1. MoRe in #131: r²SCAN B_0 326 GPa
2. LiAlAs2 in #29: r2SCANh, of the electrons alone, at long wavelengths birefringence δ 0.393, index of refraction 3.381
3. Mo2TcGe in #131: PBEsol ΔH_f -0.13 eV per atom
4. BaBi4Sn4O15 in #36: HSE06 calculated minimum vertical gap between the valence and conduction bands 2.40 eV